RbAgTiBr6 (P312) / r²SCAN+rVV10 / electron effective mass in the ab plane: 4.0 m_e / electron effective mass along c: 9.2 m_e
Br2 Se2 Zr1 (P-1) / r²SCAN+rVV10 / electron effective mass me* at 10° from c: 1.7 m_e / conduction-band effective mass at 10° from [1−10]: 3.0 m_e / conduction-band effective mass at 11° from [11−1]: 14 m_e
BaCaIn2Cl6 (R3) / r²SCAN+rVV10 / electron effective mass in the ab plane: 1.3 m_e / electron effective mass along c: 0.73 m_e
Ba1 O2 (P2_1/c) / r2SCAN / electron effective mass along c: 2.8 m_e / electron m* (∥ b): 3.5 m_e / conduction-band effective mass along the bc-plane normal: 17 m_e